Pt adatom on free-standing single-layer 1H-MoS₂ with a 21.8° tilt boundary of 5- and 7-fold rings containing Mo-Mo bonds, at the top of the penetration barrier
functional: r²SCAN+rVV10
absolute out-of-plane displacement from the sheet mid-plane: 0.13 Å
Bader partial charge of platinum: -0.42 e
Hirshfeld-partitioned spin magnetization on Pt: 0.00 Bohr magnetons
total magnetization: 0 Bohr magnetons
minimum Pt–S distance: 2.37 Å
minimum Pt–Mo distance: 2.48 Å

amorphous InGaZnO4 (cooled at 270 K/ps), Zn atom (bonded to 4 O; 3.04 Å from the defect) at interstitial H (charge -1; as H on metal; nearest metals In at 1.7 Å, Zn at 3.0 Å, Ga at 3.2 Å, Zn at 3.4 Å and Zn at 3.5 Å)
functional: HSE06 on r²SCAN geometries
remark: such values missed their lab check; a learned potential made the glass; usually not the lowest form at this charge
⁶⁷Zn quadrupolar coupling constant C_Q: -20.9 MHz

monoclinic HfO2 (space group P21/c), Si on Hf's site, charge +1, spin 1/2, about C1 symmetry
functional: HSE06
total spin population on the Hf atoms: -0.02 electrons
total spin population on the O atoms: 1.03 electrons
total spin population on the Si atoms: -0.01 electrons

interstitial O₂ in a-Ga₂O₃, site: beside a void, form at q = 0: triplet O₂, metal bonds: none on either O
functional: r²SCAN
remark: a learned potential made the glass; not checked against measurements, and a related check on crystals missed; one site in one model
correlation energy U: 0.06 eV

Si(111):H, one H on each top Si atom, after substituting Cl for 7.8 H per nm², removal of one surface atom as SiCl2(g), 1.15 nm² surface cell
functional: rev-vdW-DF2//r²SCAN+rVV10
remark: not checked against measurements; an upper bound
lowest-energy removal cost among the sites examined, any ligands taken off the surface: 5.12 eV

wurtzite ZnO with 2.08% of the anions replaced by Se, fully relaxed Zn₄₈O₄₇Se supercell, single-domain
functional: LDA
remark: the same calculation in r2SCAN+rVV10 missed its lab check
piezoelectric strain coefficient d33: 11.6 pm/V
piezoelectric strain coefficient d31: -5.9 pm/V
piezoelectric strain coefficient d15: -13.9 pm/V
effective thin-film piezoelectric constant d33,f, clamped in plane, along c: 5.57 pm/V

α-cristobalite SiO2(101) with 4.9 single silanols per nm², reaction O-SiMe3* + NH3 → O-H* + SiMe3(NH2) (inhibitor's displacement; following O-H* + SiMe3(NMe2) → O-SiMe3* + HNMe2; the grafted Si is bonded to one O of the surface), 1.63 nm² cell
functional: r²SCAN+rVV10
remark: not checked against measurements; a higher saddle may lie on the way
activation energy with respect to the adsorbed reactant: 1.71 eV
transition state energy with respect to the isolated reactants: 0.99 eV
Ea,rev (from adsorbed products): 0.81 eV
maximum uphill energy along the full pathway through desorption, from any state to any later one: 1.77 eV

reaction Ru(PhEt)(chd)* + O* → Ru(cyclo[C(CHCH3)CHCHCHCHCH])(chd)* + OH* on Ru(0001) precovered with 7.5 O per nm², 1.59 nm² cell, PhEt: ethylbenzene, chd: 1,3-cyclohexadiene
functional: rev-vdW-DF2
remark: this method missed its lab check on clean surfaces' barriers; the clean surface's cell may differ in width
change in transition-state energy from the clean surface, with both energies relative to the gas: 1.32 eV

zinc-blende BP (space group F-43m), Liᵢ defect, charge state +1
functional: GGA-PBEsol
on-site IFC of Li (isotropic): 10.0 eV/Å²

bare copper(111), HfCl4 adsorbed on a full inhibitor layer of diethyl sulfide (bound by Et2S → C4H9S* + ½ H2; 2.7 per nm²), 1.48 nm² supercell
functional: optB88-vdW//r²SCAN+rVV10
remark: not checked against measurements; the inhibitors move aside, over an unknown barrier
adsorption energy of the intact molecule, negative when bound: -0.84 eV